{"formula": "Al2BP3", "sg": "P3m1", "xc": "rev-vdW-DF2", "hole effective mass mh* harmonically averaged over directions [mₑ]": 0.345}
{"formula": "Na2Ta2O3S3", "sg": "R3", "xc": "DFT (r2SCAN)", "theoretical smallest direct gap [eV]": 1.652}
{"formula": "La2FeMnO6", "sg": "Fm-3m", "xc": "PET-OMat-S (machine-learned potential)", "incompressibility [GPa]": 113}
{"formula": "Co3Pb2S2", "sg": "R-3m", "xc": "DFT (LDA)", "total magnetic moment per atom [μ_B/atom]": 0.00}
{"formula": "rhombohedral KNbO3", "sg": "R3m", "case": "+2% biaxial strain in the (0001) plane, other dimensions held", "xc": "GW (G0W0 from PBEsol)", "theoretical smallest direct gap [eV]": 5.403}
{"formula": "ordered NiSe0.25Te0.75", "sg": "P-6m2", "xc": "DFT (r2SCAN)", "remark": "doubtful: the average over energy may be far from the value at the Fermi level itself, and can even change the other way", "density of states within about 0.4 eV of the Fermi energy [states/eV per atom]": 0.650}
{"formula": "NbWO4", "sg": "Cmmm", "case": "uniaxial strain ∥ [001]: +1.5%", "xc": "DFT-PBE", "V/N [Å^3/atom]": 11.7}
{"formula": "LiCd3", "sg": "Pm-3m", "xc": "DFT-PBE", "incompressibility [GPa]": 46}